Calculated properties

Q: What does PBEsol on HSE06 geometries give for titanium on the hafnium site paired with fluorine on the oxygen site in ferroelectric orthorhombic hafnia (charge 0, spin 1/2, on the O site with 3 Hf at a mean 2.10 Å, about C1 symmetry, nucleus: Hf with 7 O at 2.04 to 2.23 Å, 3.33 Å from the atom with the most spin) (remark: the electron may be partly the host's own)?
A: The net spin on the atom (in its Voronoi cell) is 0.007 electrons.

Task: estimate the r²SCAN on HSE06 geometries result for a chromium interstitial paired with substitutional zinc in silicon (charge +1, spin 3/2, about C3v symmetry, nucleus: Si with 4 Si at 2.35 to 2.37 Å, 6.03 Å from the atom with the most spin, mean of 6 alike) (remark: may be spin-contaminated).
Answer: net spin on the atom (in its Voronoi cell) -0.016 electrons

Task: estimate the r²SCAN on HSE06 geometries result for chlorine on the carbon site paired with arsenic on the silicon site in 4H-silicon carbide in #186 (4H polytype, charge -1, spin 1/2, on the hexagonal site of C and the hexagonal site of Si, about C1 symmetry, nucleus: Si with 4 C at 1.88 to 1.89 Å, 2.67 Å from the atom with the most spin).
Answer: net spin on the atom (in its Voronoi cell) 0.056 electrons

Task: estimate the hybrid DFT (HSE06) result for the gallium–vacancy pair in germanium (at the measured lattice, charge 0, spin 1/2, about Cs symmetry, nucleus: Ge with 4 Ge at 2.45 to 2.48 Å, 2.48 Å from the atom with the most spin, mean of 2 alike) (remark: sensitive to the k-mesh).
Answer: net spin on the atom (in its Voronoi cell) 0.050 electrons, net s spin on the atom (in its PAW sphere) 0.003 electrons, net p spin on the atom (in its PAW sphere) 0.020 electrons and net d spin on the atom (in its PAW sphere) 0.003 electrons